PBE+D3(BJ) run on fcc Al, neutral V_Al defect, 27-atom cell (remark: doubtful) finished: DOS near EF (about ±0.4 eV) = 0.369 states/eV per atom